| compound | symmetry | system | theory | remark | N(E) within ~0.2 eV of EF [states/eV per atom] |
|---|---|---|---|---|---|
| PdAu2Sn6 | - | (100) film, about 10 Å thick (on the ordered crystal's own axes), with Ge for the outermost Sn | HSE06 hybrid DFT | doubtful | 0.459 |
| Zr2ZnN(100) | Cmcm | d_slab = 8.1 Å | r2SCAN meta-GGA | - | 0.639 |